DFT results

1. LaMgSi3 [Cmcm]: r2SCAN meta-GGA ε$_2$ at 0.5 eV excluding the intraband (Drude) term 83, ε$_2$ at 0.75 eV excluding the intraband (Drude) term 51, ε$_2$ at 1 eV excluding the intraband (Drude) term 37, ε$_2$ at 1.25 eV excluding the intraband (Drude) term 35, ε$_2$ at 1.5 eV excluding the intraband (Drude) term 27, ε$_2$ at 2 eV excluding the intraband (Drude) term 15
2. CaLa$_2$Zn$_8$ [Immm, no. 71]: r2SCAN meta-GGA ε$_2$ at 0.5 eV excluding the intraband (Drude) term 105, ε$_2$ at 0.75 eV excluding the intraband (Drude) term 66, ε$_2$ at 1 eV excluding the intraband (Drude) term 44, ε$_2$ at 1.25 eV excluding the intraband (Drude) term 27, ε$_2$ at 1.5 eV excluding the intraband (Drude) term 24, ε$_2$ at 2 eV excluding the intraband (Drude) term 17
3. BaIr$_2$Zn$_5$ [Immm, no. 71]: r2SCAN meta-GGA ε$_2$ at 0.5 eV excluding the intraband (Drude) term 59, ε$_2$ at 0.75 eV excluding the intraband (Drude) term 33, ε$_2$ at 1 eV excluding the intraband (Drude) term 23, ε$_2$ at 1.25 eV excluding the intraband (Drude) term 21, ε$_2$ at 1.5 eV excluding the intraband (Drude) term 23, ε$_2$ at 2 eV excluding the intraband (Drude) term 17
4. YIrB$_4$ [Cmmm, no. 65]: r2SCAN meta-GGA ε$_2$ at 0.5 eV excluding the intraband (Drude) term 19, ε$_2$ at 0.75 eV excluding the intraband (Drude) term 16, ε$_2$ at 1 eV excluding the intraband (Drude) term 13, ε$_2$ at 1.25 eV excluding the intraband (Drude) term 10, ε$_2$ at 1.5 eV excluding the intraband (Drude) term 9.3, ε$_2$ at 2 eV excluding the intraband (Drude) term 6.8
5. Pr$_2$Rh$_3$Ge [R$\bar{3}$m, no. 166]: r2SCAN meta-GGA ε$_2$ at 0.5 eV excluding the intraband (Drude) term 34, ε$_2$ at 0.75 eV excluding the intraband (Drude) term 47, ε$_2$ at 1 eV excluding the intraband (Drude) term 34, ε$_2$ at 1.25 eV excluding the intraband (Drude) term 35, ε$_2$ at 1.5 eV excluding the intraband (Drude) term 32, ε$_2$ at 2 eV excluding the intraband (Drude) term 24
6. Rh7Sb [Fm-3m]: r2SCAN meta-GGA ε$_2$ at 0.5 eV excluding the intraband (Drude) term 146, ε$_2$ at 0.75 eV excluding the intraband (Drude) term 101, ε$_2$ at 1 eV excluding the intraband (Drude) term 68, ε$_2$ at 1.25 eV excluding the intraband (Drude) term 50, ε$_2$ at 1.5 eV excluding the intraband (Drude) term 42, ε$_2$ at 2 eV excluding the intraband (Drude) term 30
7. TaRhSi [P2$_1$/m, no. 11]: r2SCAN meta-GGA ε$_2$ at 0.5 eV excluding the intraband (Drude) term 39, ε$_2$ at 0.75 eV excluding the intraband (Drude) term 26, ε$_2$ at 1 eV excluding the intraband (Drude) term 25, ε$_2$ at 1.25 eV excluding the intraband (Drude) term 25, ε$_2$ at 1.5 eV excluding the intraband (Drude) term 25, ε$_2$ at 2 eV excluding the intraband (Drude) term 29
8. Y$_6$GeSb$_2$Se$_3$ [C2/m, no. 12]: r2SCAN+rVV10 ε$_2$ at 0.5 eV excluding the intraband (Drude) term 8.5, ε$_2$ at 0.75 eV excluding the intraband (Drude) term 2.2, ε$_2$ at 1 eV excluding the intraband (Drude) term 1.1, ε$_2$ at 1.25 eV excluding the intraband (Drude) term 2.9, ε$_2$ at 1.5 eV excluding the intraband (Drude) term 4.8, ε$_2$ at 2 eV excluding the intraband (Drude) term 7.5
9. SmPtAl [Pnma]: r2SCAN meta-GGA ε$_2$ at 0.5 eV excluding the intraband (Drude) term 53, ε$_2$ at 0.75 eV excluding the intraband (Drude) term 52, ε$_2$ at 1 eV excluding the intraband (Drude) term 45, ε$_2$ at 1.25 eV excluding the intraband (Drude) term 36, ε$_2$ at 1.5 eV excluding the intraband (Drude) term 26, ε$_2$ at 2 eV excluding the intraband (Drude) term 14
10. BaPt$_2$BiSb [P2$_1$/m, no. 11]: r2SCAN+rVV10 ε$_2$ at 0.5 eV excluding the intraband (Drude) term 64, ε$_2$ at 0.75 eV excluding the intraband (Drude) term 39, ε$_2$ at 1 eV excluding the intraband (Drude) term 26, ε$_2$ at 1.25 eV excluding the intraband (Drude) term 21, ε$_2$ at 1.5 eV excluding the intraband (Drude) term 17, ε$_2$ at 2 eV excluding the intraband (Drude) term 11
11. ScGa [Pm$\bar{3}$m, no. 221]: r2SCAN meta-GGA ε$_2$ at 0.5 eV excluding the intraband (Drude) term 12, ε$_2$ at 0.75 eV excluding the intraband (Drude) term 16, ε$_2$ at 1 eV excluding the intraband (Drude) term 23, ε$_2$ at 1.25 eV excluding the intraband (Drude) term 45, ε$_2$ at 1.5 eV excluding the intraband (Drude) term 39, ε$_2$ at 2 eV excluding the intraband (Drude) term 26
12. Ca$_8$RhAg$_2$ [C2/m, no. 12]: r2SCAN meta-GGA ε$_2$ at 0.5 eV excluding the intraband (Drude) term 70, ε$_2$ at 0.75 eV excluding the intraband (Drude) term 39, ε$_2$ at 1 eV excluding the intraband (Drude) term 24, ε$_2$ at 1.25 eV excluding the intraband (Drude) term 16, ε$_2$ at 1.5 eV excluding the intraband (Drude) term 12, ε$_2$ at 2 eV excluding the intraband (Drude) term 8.1
13. CaCuAg [P$\bar{6}$m2, no. 187]: r2SCAN meta-GGA ε$_2$ at 3 eV excluding the intraband (Drude) term 6.3, ε$_2$ at 5 eV excluding the intraband (Drude) term 2.2
14. InPo [R3m]: r2SCAN+rVV10 ε$_2$ at 3 eV excluding the intraband (Drude) term 21, ε$_2$ at 5 eV excluding the intraband (Drude) term 8.4
15. Sc2AuGe [P21/m]: r2SCAN meta-GGA ε$_2$ at 3 eV excluding the intraband (Drude) term 10, ε$_2$ at 5 eV excluding the intraband (Drude) term 10
16. Ni$_9$InGe$_2$ [P4/mmm, no. 123]: r2SCAN meta-GGA ε$_2$ at 3 eV excluding the intraband (Drude) term 9.0, ε$_2$ at 5 eV excluding the intraband (Drude) term 8.6
17. Li2HfAl9 [P4/mmm]: r2SCAN meta-GGA ε$_2$ at 0.5 eV excluding the intraband (Drude) term 52, ε$_2$ at 0.75 eV excluding the intraband (Drude) term 53, ε$_2$ at 1 eV excluding the intraband (Drude) term 53, ε$_2$ at 1.25 eV excluding the intraband (Drude) term 53, ε$_2$ at 1.5 eV excluding the intraband (Drude) term 51, ε$_2$ at 2 eV excluding the intraband (Drude) term 35
18. YCo$_2$Zn$_5$ [Immm, no. 71]: r2SCAN meta-GGA ε$_2$ at 3 eV excluding the intraband (Drude) term 10, ε$_2$ at 5 eV excluding the intraband (Drude) term 7.4
19. In$_2$Ga$_3$ [R$\bar{3}$m, no. 166]: r2SCAN meta-GGA ε$_2$ at 3 eV excluding the intraband (Drude) term 8.2, ε$_2$ at 5 eV excluding the intraband (Drude) term 1.3
20. Ca$_3$In$_2$Ga$_2$ [C2/m, no. 12]: r2SCAN meta-GGA ε$_2$ at 0.5 eV excluding the intraband (Drude) term 24, ε$_2$ at 0.75 eV excluding the intraband (Drude) term 23, ε$_2$ at 1 eV excluding the intraband (Drude) term 25, ε$_2$ at 1.25 eV excluding the intraband (Drude) term 21, ε$_2$ at 1.5 eV excluding the intraband (Drude) term 22, ε$_2$ at 2 eV excluding the intraband (Drude) term 20
21. Zn$_2$Ga [Pnma, no. 62]: r2SCAN meta-GGA ε$_2$ at 3 eV excluding the intraband (Drude) term 18, ε$_2$ at 5 eV excluding the intraband (Drude) term 2.2
22. ZrNbB$_4$ [P6/mmm, no. 191]: r2SCAN meta-GGA ε$_2$ at 3 eV excluding the intraband (Drude) term 13, ε$_2$ at 5 eV excluding the intraband (Drude) term 9.1
23. La$_4$SbPSe$_2$ [P2/m, no. 10]: r2SCAN+rVV10 ε$_2$ at 0.5 eV excluding the intraband (Drude) term 10, ε$_2$ at 0.75 eV excluding the intraband (Drude) term 4.8, ε$_2$ at 1 eV excluding the intraband (Drude) term 2.1, ε$_2$ at 1.25 eV excluding the intraband (Drude) term 1.1, ε$_2$ at 1.5 eV excluding the intraband (Drude) term 0.75, ε$_2$ at 2 eV excluding the intraband (Drude) term 2.9
24. W$_7$Mo [R$\bar{3}$m, no. 166]: r2SCAN meta-GGA ε$_2$ at 3 eV excluding the intraband (Drude) term 20, ε$_2$ at 5 eV excluding the intraband (Drude) term 22